formula, symmetry, system, theory, remark, resistivity from phonons at 300 K (in the basal plane) [μΩ cm], resistivity from phonons at 300 K (along c) [μΩ cm], electron-phonon coupling constant λ, electrons' mean free path at 300 K [nm]
Ti4C3, R3m, on the lattice of Mo4C3, GGA-PBEsol, doubtful, 52.80, 590.6, 2.385, 9.948
ScRh2Ag, P4/mmm, -, r²SCAN, -, 29.24, 31.59, 0.551, 3.041
ScZrNi4Ga2, P-6m2, -, r²SCAN, -, 22.09, 49.67, 0.437, 4.622
tetragonal Sr2Zn, I4/mmm, -, r²SCAN, -, 23.27, 19.99, 0.275, 10.01